Simulation summary

Crystal	Symmetry	System	Method	Remark	Result
hexagonal GaN	-	B-Cd pair (B_Ga–Cd_Ga), charge -1, atom: N with 1 B at 1.57 Å, 2 Ga at 1.95 to 1.96 Å and 1 Cd at 2.21 Å, 1.6 Å from the defect	r2SCAN ΔSCF	such values missed their lab check	N 1s core-level shift relative to the perfect crystal -0.76 eV; initial-state component of the nitrogen 1s XPS chemical shift, referenced to the defect-free host -0.76 eV; screening contribution to the N 1s binding-energy shift with respect to the pristine crystal 0.00 eV
slab of GaN with Si3N4-covered polar faces	-	N atom (bonded to 3 Ga at 1.84 to 1.86 Å; 0.0 Å from the defect's centre; 0.8 Å into the GaN from the interface at the N face (000-1) of GaN) at an N dangling bond (backed by three Ga) (charge -1; 0.8 Å into the GaN from the interface at the N face (000-1) of GaN) in a stack	HSE06 ΔSCF	atoms' shifts narrowly missed their lab check; one small model of the interface	ΔBE (N 1s, same atom, with defect minus without) -2.67 eV
bare Ir(111)	-	N atom (in C8H20N2Si; bonded to 2 C and Si) of reacted SiH2(NEt2)2 (split into C8H20N2Si (on Ir) and 2 × H (on Ir)), coverage 0.63 per nm²	RPBE ΔSCF on r2SCAN+rVV10 geometries	not checked against measurements; other products may be lower	core-level N 1s binding-energy shift (relative to N bonded to 2 C and Si in gaseous SiH2(NEt2)2, after adding the adsorbate-free surface's work function) -0.07 eV
pseudomorphic Al0.25Ga0.75N layer on a GaN(0001) substrate	-	N atom (bonded to 1 Al at 1.90 Å and 3 Ga at 1.94 to 1.98 Å; 3.2 Å from the defect's centre; 6.0 Å into the Al0.25Ga0.75N from the interface at the Ga face (0001) of GaN) at an N vacancy (charge +1; 6.1 Å into the Al0.25Ga0.75N from the interface at the Ga face (0001) of GaN) in a stack	HSE06 ΔSCF	atoms' shifts narrowly missed their lab check; one small model of the interface; the alloy is an ordered stand-in	ΔBE (N 1s, same atom, with defect minus without) 0.42 eV
SiO2/4H-SiC structure (polar faces) after nitridation	-	N atom (bonded to 3 Si at 1.78 to 1.80 Å; 2.8 Å from the defect's centre; 1.0 Å into the 4H-SiC from the interface at the C face (000-1) of 4H-SiC) at interstitial H (charge -1; 0.5 Å into the amorphous SiO2 from the interface at the C face (000-1) of 4H-SiC) in a stack	HSE06 ΔSCF	atoms' shifts narrowly missed their lab check; one small model of the interface; its carriers may lie in a trap of the stack's own; the H stays a proton, with its electrons on the stack's own atoms	ΔBE (N 1s, same atom, with defect minus without) -0.63 eV
layer of SiO2 on top of Si3N4	-	N atom (bonded to 1 H at 1.01 Å, 1 P at 1.70 Å and 1 Si at 1.73 Å; bonded to the added P; 0.5 Å into the amorphous Si3N4 from the interface) at a Si dangling bond (backed by three N) with P in place of the Si (charge 0; 2.1 Å into the amorphous Si3N4 from the interface) in a stack	HSE06 ΔSCF	atoms' shifts narrowly missed their lab check; one small model of the interface	nitrogen 1s binding energy minus its average over the interior of the amorphous Si3N4 lacking the defect 1.09 eV
bare β-Si3N4(0001)	-	N atom (in C10H29N5Ta; bonded to 2 C and Ta; N-C 1.45 to 1.46 Å, N-Ta 2.06 Å; one of 2 alike) of reacted Ta(NMe2)5 (split into C8H23N4Ta (on N and Si), H (on N) and C2H6N (on Si)), coverage 0.67 per nm²	HSE06 ΔSCF on r2SCAN+rVV10 geometries	not checked against measurements; the surface is metastable, as it has a lower form; other products may be lower	N 1s BE shift, ref. N bonded to 2 C and Ta in gaseous Ta(NMe2)5, averaged over 5 such atoms 1.04 eV
α-cristobalite SiO2(101) with 4.9 single silanols per nm²	-	N atom (in C6H17N3Zr; bonded to 2 C and Zr; N-C 1.35 to 1.46 Å, N-Zr 2.10 Å) of the adsorbed product of the step O-Zr(NMe2)3* + H → O-Zr(NMe2)2(NMeCH2)* + H2 (earlier: Zr(NMe2)4 binds at O-H and loses NMe2 as HNMe2), coverage 0.61 per nm²	HSE06 ΔSCF on r2SCAN+rVV10 geometries	not checked against measurements; the product may have lower forms	N 1s core-level shift relative to N bonded to 2 C and Zr in gas-phase Zr(NMe2)4 0.59 eV
amorphous HfO2 with 6.7 F atoms/nm²	-	N atom (bonded to 2 C and Hf, and to Hf of the surface; one of 2 alike) of intact adsorbed HfCp(NMe2)3, adsorbate coverage of 0.84 per nm²	r2SCAN ΔSCF on r2SCAN+rVV10 geometries	not checked against measurements; one small patch, and a learned potential made the glass; the surface is metastable, as it has a lower form	N 1s core-level shift (CLS) vs. N bonded to 2 C and Hf in gas-phase CpHf(NMe2)3, averaged over 3 such atoms 1.03 eV; initial-state N 1s chemical shift relative to N bonded to 2 C and Hf in gaseous HfCp(NMe2)3, averaged over 3 such sites 2.09 eV; final-state (screening) part of the N 1s shift relative to N bonded to 2 C and Hf in gaseous HfCp(NMe2)3, a mean over 3 such atoms -1.06 eV
Mo(110) with one threefold-site O atom per two top-layer Mo atoms (2×1 periodicity)	-	N atom (bonded to 2 C and Si) of intact adsorbed SiH3(NMe2), adsorbate coverage of 0.89 per nm²	RPBE ΔSCF on r2SCAN+rVV10 geometries	not checked against measurements; at best metastable, as a reacted form is lower	core-level N 1s binding-energy shift (relative to N bonded to 2 C and Si in gaseous SiH3(NMe2), after adding the adsorbate-free surface's work function) -0.69 eV
hydroxylated (001) surface of monoclinic ZrO2 with 7.5 bridging OH groups per nm²	-	N atom (in C7H11HfN; bonded to 2 C and Hf, and to Zr of the surface) of the adsorbed product of the step O-H* + O-Hf(C5H5)(NMe2)2* → (O)2Hf(C5H5)(NMe2)* + HNMe2 (earlier: HfCp(NMe2)3 binds at O-H and loses NMe2 as HNMe2), adsorbate coverage of 0.93 per nm²	PBEsol ΔSCF on r2SCAN+rVV10 geometries	not checked against measurements; the product may have lower forms	N 1s core-level shift (CLS) vs. N bonded to 2 C and Hf in gas-phase CpHf(NMe2)3, averaged over 3 such atoms -0.10 eV
chlorine-passivated Si0.5Ge0.5(100)-2×1 surface (one Cl on each dimer atom)	-	N atom (bonded to 2 H and C, and to Si of the surface; donating 2 H bonds to Cl) of intact adsorbed aniline, adsorbate coverage of 0.82 per nm²	PBEsol ΔSCF on r2SCAN+rVV10 geometries	not checked against measurements; one random arrangement of the alloy	N 1s binding energy shift relative to N bonded to 2 H and C in gas-phase aniline 0.75 eV
wurtzite AlN	P63mc	Ge on Al's site next to Sc on Al's site, charge -1, atom: N with 3 Al at 1.89 to 1.90 Å and 1 Ge at 1.99 Å, 2.0 Å from the defect	r2SCAN ΔSCF	such values missed their lab check	N 1s core-level shift relative to the perfect crystal -0.30 eV; initial-state component of the nitrogen 1s XPS chemical shift, referenced to the defect-free host 0.08 eV; screening contribution to the N 1s binding-energy shift with respect to the pristine crystal -0.38 eV
Si(100)-(2×1) with every dimer capped by one OH and one H, the OH groups aligned on one side of the row	-	N atom (bonded to 2 C and Al; one of 2 alike) of intact adsorbed Al(NMe2)3, adsorbate coverage of 0.85 per nm²	PBEsol ΔSCF on r2SCAN+rVV10 geometries	not checked against measurements; the surface is metastable, as it has a lower form; at best metastable, as a reacted form is lower	N 1s binding energy shift relative to N bonded to 2 C and Al in gas-phase Al(NMe2)3 -1.74 eV
distorted cubic TaN(100) without adsorbates	-	N atom (bonded to 2 C and Hf, and to Ta of the surface; N-C 1.47 Å, N-Hf 2.12 Å, N-surface Ta 2.35 Å) of intact adsorbed Hf(NMe2)4, adsorbate coverage of 0.65 per nm²	PBEsol ΔSCF on r2SCAN+rVV10 geometries	not checked against measurements; the thin slab distorts; the surface is metastable, as it has a lower form; the slab is probably too thin, so it may be 0.4 eV off; the hole is probably overscreened in this small cell	N 1s CLS (reference: N bonded to 2 C and Hf in gaseous Hf(NMe2)4, adsorbate-free surface WF added) 0.31 eV
h-BN	-	C-H pair (C_B–H_i), at the measured lattice, charge 0, atom: N with 2 B at 1.44 Å and 1 C at 1.48 Å, 1.5 Å from the defect	PBEsol ΔSCF on r2SCAN geometries	such values missed their lab check	N 1s core-level shift relative to the perfect crystal 0.43 eV